First-principles data

We ran B2GP-PLYP-D3(BJ)//ωB97X-D3(BJ) on dissociative electron attachment to gas-phase CoHF yielding H⁻ and CoF (remark: not checked against measurements; a ground state's spin is unsure) and found that its 0 K thermochemical limit for the reaction is 2.57 eV.

When an interstitial Rh atom in fluorinated silicate glass (SiOF) containing 7% F (mean over cells' lowest sites) is calculated with r²SCAN+rVV10 on r²SCAN geometries (remark: not checked against measurements; the glass is a bond-switching model; inside a band), the (3+/2+) thermodynamic transition level above the valence band edge is -1.61 eV.

When a gain peak (mostly the symmetric N-H stretch of weakly hydrogen-bonded NH2 bonded to Si) in the infrared difference spectrum (after less before, reacting groups only, field normal to the surface, 20 cm-1 line width) of the step N-H* + SiMe3Cl → N-SiMe2Cl* + CH4 on β-Si3N4(0001) covered with NH2 (6.0 nm⁻²) and NH (6.0 nm⁻²) (1.5 nm² cell) is calculated with r²SCAN+rVV10 (remark: not checked against measurements; the product may have lower forms), the IR intensity gained per cell (single-line equivalent at equal height) is 5.6 km/mol.

When a regular Hf-O bond near the interface of amorphous HfO2 on monolayer WS2 (2.2 Å into the amorphous HfO2 from interface 1, total charge 0, reaction: Hf-O + H2 → Hf-H + H-O) is calculated with HISS (remark: one path at one site in one model; not checked against measurements), the forward reaction barrier is 0.73 eV, the activation energy for the reverse reaction, E_a,r is 0.32 eV and the energy of reaction (final minus initial state) is 0.41 eV.

When a C atom (in C6H6N; bonded to H and 2 C; one of 5 alike) of the adsorbed product of the step OH* + aniline → NHPh* + H2O on hydroxylated MgO(111) substrate with 13.1 × 10¹⁴ bridging OH groups/cm² (coverage 1.09 per nm²) is calculated with r²SCAN ΔSCF on r²SCAN+rVV10 geometries (remark: not checked against measurements; the product may have lower forms), the core-level C 1s binding-energy shift (relative to C bonded to H and 2 C in gaseous aniline, 1.39 and 1.40 Å from its heavy neighbours) is -2.81 eV, the initial-state part of the C 1s shift (relative to C bonded to H and 2 C in gaseous aniline, 1.39 and 1.40 Å from its heavy neighbours) is -1.67 eV and the final-state (screening) part of the C 1s shift (relative to C bonded to H and 2 C in gaseous aniline, 1.39 and 1.40 Å from its heavy neighbours) is -1.14 eV.

When bis(acetylacetonato)dicarbonylruthenium adsorbed on a full inhibitor layer of (dimethylamino)trimethylsilane (bound by SiMe3(NMe2) + H* → SiC3H9* + C2H7N; 2.8 per nm²) on amorphous SiO2 surface with an OH density of 4.1 nm⁻² (1.45 nm² cell) is calculated with ωB97M-V//r²SCAN+rVV10 (remark: not checked against measurements; one patch of a glass that a learned potential made; the slab has a lower form), the non-dissociative adsorption energy (negative if bound) is -0.94 eV.

We ran PBE0-D3(BJ)//ωB97X-D3(BJ) on the gas-phase ion-pair formation e⁻ + CoCp(CO)2 → CoCp(CO)⁻ + CO⁺ + e⁻ (remark: not checked against measurements; the double hybrid and the other functionals disagree) and found that its 0 K thermochemical limit for the reaction is 14.52 eV.

When self-trapped holes (a peroxide at charge +2) in amorphous In-Ga-Zn oxide (In:Ga:Zn = 5:1:3) (on atoms within a few Å of an O site at the top of the valence band, originally bonded to Zn at 1.89 Å, In at 2.07 Å, In at 2.24 Å, In at 2.24 Å) is calculated with DFT (r2SCAN) (remark: a learned potential made the glass; not checked against measurements, and a related check on crystals missed; a single hole may be bound too weakly; one site in one model; the holes would rather be in the valence band), the effective two-electron correlation energy (U_eff) is 0.55 eV.

When one In atom on free-standing monolayer 1H-MoS2 with one S vacancy in the upper face, at 4% biaxial tension is calculated with r²SCAN+rVV10 (remark: this method missed its lab check), the binding energy at the most stable site, relative to the free atom (positive = bound) is 2.95 eV, the ΔE_TS for atom permeation, referenced to the gas-phase atom is 1.60 eV, the energy at the most stable site relative to bulk In is -0.31 eV and the E_f of the penetration transition state (μ_In = bulk In) is 4.25 eV.

We ran rev-vdW-DF2 on *MoN(CO)3 → *MoN(CO)2 + *CO on β-Mo2N(001) (Mo/N-terminated) (remark: this method puts whole depositions too far uphill) and found that its ΔE of reaction with adsorbates at infinite separation is -0.39 eV.

When a Zn atom (bonded to 4 O; 2.69 Å from the defect) at an O vacancy holding two H (charge +2; as one H on metal and a hydroxyl; the missing O was bonded to 2 In and 2 Zn; nearest metals In at 2.2 Å, In at 2.6 Å, Zn at 2.7 Å, Zn at 3.0 Å and In at 3.8 Å) in amorphous In-Ga-Zn-O (In:Ga:Zn = 2:1:2) is calculated with DFT (r2SCAN) (remark: not checked against measurements; a learned potential made the glass; the structure isn't a minimum in HSE06; without the cell's charged background, about 0.2 eV higher per unit of positive charge; with the core hole its sign may differ), the Zn 1s binding energy shift in the initial-state approximation, relative to the Zn mean in the pristine film is 0.51 eV and the initial-state zinc 1s core-electron binding energy minus that of the same atom without the defect is 0.46 eV.

We ran scalar-relativistic PBE0 on the helium–chromium neutral-atom pair in isolation (lowest electronic state found, spin-unrestricted) (remark: unlike r2SCAN's) and found that its net number of unpaired spins at a separation of 0.4 Å is 0.00 and its net number of unpaired spins at a separation of 0.7 Å is 0.00.

When single W atom on a pristine 2D GaSe sheet, one monolayer thick and freestanding is calculated with r²SCAN+rVV10 (remark: this method missed its lab check), the binding energy at the most stable site, relative to the free atom (positive = bound) is 4.21 eV and the energy at the most stable site relative to bulk W is 4.15 eV.

When the wet-etch step in which HF in water breaks the Al-O bond of the Al2O3 cluster model AlF2(H2O)-OAl(OH)2(H2O) (3 further explicit waters, etchant at 1 mol/L, a path on which the metal first binds the new group) is calculated with ωB97M-V/SMD//B3LYP-D4 (remark: this method missed its lab check; includes the metal's uptake of water; the metal may hold too few waters; forms with a further bridge, which can be much lower, were left out), the E_el(reactant complex) − E_el(separated reactants) is -85.8 kJ/mol, the electronic energy of the first saddle point (Al–F bond making with H transfer) relative to the separated-reactant asymptote is -79.2 kJ/mol, the E_el(intermediate) − E_el(separated reactants) with the bond intact and a new non-H2O ligand on the metal is -109.0 kJ/mol, the electronic energy of TS2 (Al-O bond cleavage) relative to the separated reactants is -87.3 kJ/mol and the electronic energy ΔE of the product complex referenced to the free reactants is -105.2 kJ/mol.

We ran DFT (r2SCAN) on interstitial O at the asymmetric 48.9° grain boundary (1 -4 0)/(-10 -2 7) (Σ51) in bcc Mo (site ranked 10 of 121 from the most stable by a learned potential, 0.81 solute atoms per nm²) (remark: not checked against measurements; the solute changed the boundary's structure) and found that its binding energy relative to the solute's most stable bulk Mo site, negative when bound is -2.36 eV.

When the reaction CH2CHC* → CHCHC* + H* on Al-terminated Al3Ta(110) is calculated with RPBE//rev-vdW-DF2, the activation barrier relative to the adsorbed reactant is 1.20 eV.